Pca2₁ ZrO2 with Ge on 6.25% of cation sites, the dopants filling neighbouring cation planes one after another along b, polar–spacer layer exchange pathway, uniform ferroelectric switching in a Zr30Ge2O64 supercell at zero stress; r2SCAN+rVV10; volume per cation site at the transition state: 33.87 Å^3; theoretical electronic band gap (at the transition state): 4.53 eV